Compound & Case & Functional & Remark & avg. bond length (stretching bonds) [Å] \\
\hline
amorphous SiO$_2$ slab bearing 4.1 OH per square nanometer of surface & band of the C-H stretch of CH bonded to two C and Ru (5 modes per cell) at the reacting site before the step O-H* + O-Ru(C5H5)* → (O)2Ru* + CpH (earlier: RuCp2 binds at O-H and loses Cp as CpH), 1.5 nm² surface cell & DFT (PBEsol) & one small patch, and a learned potential made the glass & 1.092 \\